tetragonal Al3Ni2Nb [P4/mmm] / SCAN / density of states within about 0.2 eV of the Fermi level: 0.395 states/eV per atom